First-principles data

| Compound | Symmetry | System | Functional | Remark | Result |
|---|---|---|---|---|---|
| triclinic strontium yttrium fluoride (SrYF5) | No. 2 | - | evGW0@PBEsol | - | theoretical smallest direct gap 9.716 eV |
| TiCu3 | Pmmn | -1.5% uniaxial strain along [100], other dimensions held | DFT (r2SCAN) | without LO-TO splitting | top optical phonon 285 cm⁻¹ |
| Sn5Ge4C3 | Cm | - | DFT (r2SCAN) | - | mean distance from the C site to its 4 nearest neighbours 2.016 Å |
| Li4RaSb2 | R-3m | +1% biaxial strain in the (0001) plane, other dimensions held | DFT (r2SCAN) | - | energy relative to the unstrained cell 1.263 meV/atom; mean in-plane stress, positive in tension 0.770 GPa |
| monoclinic Ga5PSb4 | No. 8 | - | DFT (r2SCAN) | - | density 5.348 g/cm³; mean distance to the nearest neighbour 2.541 Å; lattice constant a 14.04 Å; lattice constant b 4.243 Å; lattice constant c 10.38 Å; β of the conventional cell 119.5 ° |
| orthorhombic Ca2Mg2SeS3 | No. 38 | - | hybrid DFT (HSE06) | - | volume 23.0 Å³ per atom |
| hexagonal V4InC2As | No. 187 | - | DFT (r2SCAN) | - | energy of formation -0.56 eV per atom |
| tetragonal La2AgAl7 intermetallic | No. 99 | - | r2SCAN+rVV10 | - | energy of formation -0.43 eV per atom |
| tetragonal TaAsP | No. 129 | - | DFT (LDA) | - | density of states within about 0.2 eV of the Fermi level 0.363 states/eV per atom |
| tetragonal Mn2Mo intermetallic | No. 139 | - | r2SCAN+rVV10 | doubtful | energy of formation 0.14 eV per atom |
| InB2N2P | P3m1 | - | rVV10 | - | energy of formation 0.17 eV per atom |
| CuCdAlS3 | Cm | - | optB88-vdW | - | mean electron mass 0.17 electron masses |
| monoclinic In2Ga2P2SbAs | No. 3 | - | MACE-MPA-0 (machine-learned potential) | - | shear modulus (Hill average) 26.83 GPa; Young's modulus (Hill average) 69.84 GPa; highest zone-centre vibration of the computed cell 307.0 cm⁻¹; energy of mixing from InGaPAs and InGaPSb in the P2221 structure 9.779 meV/atom; Poisson's ratio (Hill average) 0.302; Vickers hardness (empirical estimate) 4.051 GPa |
| rhombohedral CoPt intermetallic | No. 166 | - | DFT-PBEsol | without LO-TO splitting | top optical phonon 295 cm⁻¹ |
| tetragonal strontium rhodium silicide (SrRhSi6) | No. 123 | on the lattice of SrRhAl6 | DFT-PBEsol | doubtful: a control may not isolate what it is meant to, or may not be quite as described | density of states within about 0.2 eV of the Fermi level 0.329 states/eV per atom |
| orthorhombic Li2SnGeTe4 | No. 42 | - | SCAN+rVV10 | doubtful: the gap is so narrow that the bands may be crossed or inverted | theoretical band gap 0.04 eV |
| TiTaCr4 | F-43m | - | MS-PBEl | - | energy of formation 0.00 eV per atom |
| trigonal hafnium zirconium platinum selenide (HfZrPtSe6) | No. 156 | -1% biaxial strain in the (0001) plane | r2SCAN+rVV10 | - | theoretical smallest direct gap 1.133 eV |
| MgCu2GeSe4 | I-42m | - | PET-OMat-S (machine-learned potential) | - | volume 23.3 Å³ per atom |
| hexagonal barium gallium silicide (Ba2Ga3Si) | No. 191 | -1% biaxial strain in the (11-20) plane | optPBE-vdW | - | volume 27.9 Å³ per atom |
| tetragonal Mg2PtRhCu4 intermetallic | No. 139 | - | HSEsol | - | lowest optical phonon at the zone centre (negative if imaginary) 84.00 cm⁻¹ |
| monoclinic ZrSnSSe3 | No. 8 | - | HSE06+D3(BJ) | - | theoretical smallest direct gap 1.612 eV |
| tetragonal Ca3ZnN2O | No. 123 | - | DFT-PBEsol | doubtful | mean electronic relative permittivity 5.645; mean lattice thermal conductivity at 300 K 8.651 W/(m K); lattice thermal conductivity across the c axis at 300 K 8.554 W/(m K); lattice thermal conductivity along the c axis at 300 K 8.846 W/(m K); mean lattice thermal conductivity at 300 K with a single isotope of each element 9.011 W/(m K); long-wavelength refractive index (mean over directions) 2.376 |
| tetragonal barium calcium bismuth oxide (Ba3Ca2Bi2O2) | No. 115 | - | hybrid DFT (HSE06) | - | volume 30.5 Å³ per atom |